Calculated properties

| Formula | Symmetry | System | Functional | Computed E_gap [eV] | experiment |
|---|---|---|---|---|---|
| Sc-Mn-Pd compound ScMnPd2 | P4/mmm | - | r2SCAN | 0.00 | - |
| Ga2Al2NP3 | P3m1 | - | mTASK | 1.56 | - |
| C2H8N6NiS2 | P2_1/c | - | optB88-vdW | 1.53 | - |
| cesium hydride CsH | Pm-3m | - | r2SCAN | 3.16 | CsH (Fm-3m): band gap 4.4 eV (at zero pressure) |
| zinc titanium oxide ZnTiO3 | R-3 | - | GW (G0W0 from r2SCAN) | 4.23 | ZnTiO3 (cubic): optical gap 3.36 eV (direct Tauc plot, phase assigned within multiphase powder, diffuse reflectance Tauc plot) |
| CuAgGe4N6 | Amm2 | - | GAM | 0.00 | - |
| Ta4Hf5 | P-3m1 | - | HSE06 | 0.00 | - |
| ZnLuAlTe4 | I-4 | - | DSH | 2.73 | - |
| SnTiBr6 | Fm-3m | - | PBEsol+DMFT | 1.27 | - |
| Mo2FeB2 | P4/mbm | +2.4% biaxial strain in the (110) plane, other dimensions held | PBEsol | 0.00 | - |
| HfTi2Si3 | P-1 | - | HSE12s+SOC | 0.00 | - |
| thallium manganese bromide TlMnBr3 | Pm-3m | on the lattice of TlMnCl3 | PBEsol | 1.43 | - |
| Pb4SnSTe4 | I4mm | - | optB88-vdW | 0.29 | - |
| CIN | R3m | at 2 GPa | r2SCAN+D3(BJ)-ATM+SOC | 4.24 | - |
| Mg6SnAl | P4/mmm | +0.5% biaxial strain in the (100) plane | PBEsol | 0.00 | - |
| cadmium tin zinc selenide Cd2Sn2ZnSe5 | R3m | at 4.5 GPa | vdW-DF2 | 0.00 | - |